Calculated properties

[PBEsol] UBiTe (P4/nmm), (101) facet, 7.8 Å thick: D(E) averaged from about 0.2 eV below to about 0.2 eV above E_F = 2.723 states/eV per atom, spin polarisation of the electronic states near the Fermi level = 84.92 %, largest single-site spin moment (m_max) = 2.531 μ_B
[r2SCAN+rVV10] MnCr2GeSe6 (R3), neutral Xe interstitial, 30-atom cell: D(E) averaged from about 0.4 eV below to about 0.4 eV above E_F = 0.316 states/eV per atom, spin polarisation of the electronic states near the Fermi level = 58.13 %, net μ_spin per cell = 29.37 μ_B, largest single-site spin moment (m_max) = 4.239 μ_B